Computed values

Within r²SCAN+rVV10, a Si atom (bonded to 4 O) of intact adsorbed Si(OEt)4 on clean Ge(100)-p(2×2) surface with asymmetric dimers (adsorbed at an areal density of 0.78/nm²) is found to have a shortest Si–O bond length of 1.61 angstrom, a largest bonded Si–O distance of 1.68 angstrom and a z − z(top heavy atom of the adsorbate-free surface) of 2.6 angstrom.
SiMe3Cl adsorbed on bare amorphous HfO2 (undissociated, 0.84 molecules/nm²) was studied in r²SCAN+rVV10 (remark: not checked against measurements; one small patch, and a learned potential made the glass; at best metastable, as a reacted form is lower in r2SCAN+rVV10), where its adsorption energy E_ads (negative = exothermic) equals -1.08 eV.